Calculated properties

cubic yttrium oxide (No. 206), vacancy-assisted diffusion of substitutional iron on yttrium sites, path: the lowest for long-range travel, charge -3 / GGA-PBEsol (remark: a rival form or path lies close; not checked against measurements) / migration volume (positive if pressure raises the barrier): -3.5 Å³
wurtzite AlN (P63mc), Zr on Al's site next to a vacancy of N, charge -1, spin 1/2, about Cs symmetry, nucleus: Al with 4 N at 1.87 to 1.90 Å, 3.32 Å from the atom with the most spin, mean of 2 alike / DD-PBE0 on HSE06 geometries (remark: the isotropic part lacks core polarization) / isotropic ²⁷Al hyperfine coupling a: 8.03 MHz / axial ²⁷Al hyperfine coupling b (A∥ = a + 2b): 0.75 MHz